Simulation summary

compound; method; remark; E_ads(step foot) relative to the gas-phase atom (negative = exothermic) [eV]
isolated rhodium adatom at a B step on Rh(111); RPBE; the same calculation in r2SCAN+rVV10 missed its lab check on metal adatoms; -4.452